DFT results

- SnWS4 (tin tungsten sulfide) (Cm): r2SCAN+rVV10 ⟨dNN⟩ (W site, 6-fold coordination) 2.420 Å
- W2V2CN3 (Pm): r2SCAN ⟨dNN⟩ (W site, 6-fold coordination) 2.168 Å